DFT results

At the DFT-r2SCAN level, the (10-13) surface of W2Mn3Si [P63/mmc] shows a surface energy of 2.9 J m⁻². According to DFT-r2SCAN, a (100) slab of Sn$_{2}$Cd$_{2}$Sb$_{3}$N [C2] has a surface energy of 0.4 J m⁻².